Calculated properties

r²SCAN with semicore states gives an O atom (bonded to 1 In and 2 Ga at 1.84 to 2.18 Å) in amorphous InGaZnO4 of low density (5.53 g/cm³) (defect-free, quenched sample 3) (remark: such values missed their lab check; a learned potential made the glass) a quadrupole coupling C_Q of ¹⁷O of 5.68 MHz.